First-principles data

Formula	Method	Result
CH$_{3}$CH$_{2}$CH$_{2}$(a) → CH$_{3}$CH$_{2}$CH(a) + H(a) on the Al-terminated (001) face of θ-CuAl$_{2}$	rev-vdW-DF2	C-H distance in the transition state (breaking bond) 1.78 Å; magnitude of the transition state's imaginary frequency (rigid slab) 1000 cm-1; net Bader charge on the adsorbate in the transition state -1.40 e; zero-point correction to the forward barrier -0.18 eV
reaction CHCCHC* + O* → CCHCC* + OH* on the Ir(211) surface	rev-vdW-DF2	C-H distance in the transition state (breaking bond) 1.53 Å; H-O distance in the transition state (forming bond) 1.13 Å; magnitude of the transition state's imaginary frequency (rigid slab) 848 cm-1; net Bader charge on the adsorbate in the transition state -1.24 e; zero-point correction to the forward barrier -0.15 eV
CH$_{3}$CH$_{2}$CH$_{3}$(ads) → CH$_{3}$CH$_{2}$CH$_{2}$(ads) + H(ads) on Si-terminated C54-phase TiSi$_{2}$(111)	rev-vdW-DF2	C-H distance in the transition state (breaking bond) 1.84 Å; magnitude of the transition state's imaginary frequency (rigid slab) 275 cm-1; net Bader charge on the adsorbate in the transition state -0.70 e; zero-point correction to the forward barrier -0.14 eV
CH$_{2}$* → CH* + H* on the Si-terminated tetragonal WSi$_{2}$(112) surface	rev-vdW-DF2	C-H distance in the transition state (breaking bond) 1.62 Å; magnitude of the transition state's imaginary frequency (rigid slab) 859 cm-1; net Bader charge on the adsorbate in the transition state -1.64 e; zero-point correction to the forward barrier -0.15 eV